{"compound": "orthorhombic Ni₃Fe", "space_group": "Pmmn, orthorhombic", "method": "DFT-PBEsol", "computed band gap [eV]": 0.00}
{"compound": "HfZrO4", "space_group": "Pban", "method": "B3LYP", "computed band gap [eV]": 6.19}
{"compound": "tetragonal NiCuAl₂", "space_group": "P4/mmm, tetragonal", "system": "(1 1 0) facet, 10.2 Å thick layer", "method": "DFT (LDA)", "computed band gap [eV]": 0.00}
{"compound": "cubic TiCo", "space_group": "Pm3̄m, cubic", "method": "DFT-PBEsol", "remark": "not the ground state", "computed band gap [eV]": 0.00, "measured": "band gap = 0 eV (a metal, no gap)"}
{"compound": "trigonal LaBiS₃", "space_group": "P3m1, trigonal", "system": "(112̄0) facet, 6.9 Å thick layer", "method": "LAK", "computed band gap [eV]": 2.36}
{"compound": "Nb2W5", "space_group": "C2/m", "system": "(001) surface, 15.7 Å film", "method": "DFT-PBE", "computed band gap [eV]": 0.00}
{"compound": "RbAuS", "space_group": "Cmcm", "method": "PW91", "computed band gap [eV]": 1.91}
{"compound": "rock-salt NaCl", "space_group": "Fm3̄m, cubic", "system": "(1 1 0) facet, 21.8 Å thick layer", "method": "PBE+D4", "computed band gap [eV]": 4.36, "measured": "bulk NaCl (Fm-3m): band gap = 9.1 eV"}
{"compound": "Al3InN4", "space_group": "P-43m", "method": "r2SCAN+D4", "computed band gap [eV]": 3.10}
{"compound": "LaLuZr2O7", "space_group": "Imma", "method": "PW91", "computed band gap [eV]": 3.04}
{"compound": "monoclinic Hf₃GeSi₂N₈", "space_group": "Pm, monoclinic", "method": "PBE0@PBE", "computed band gap [eV]": 4.00}
{"compound": "monoclinic Ga₂Al₂SiO₈", "space_group": "C2/m, monoclinic", "method": "DFT-PBE", "computed band gap [eV]": 3.16}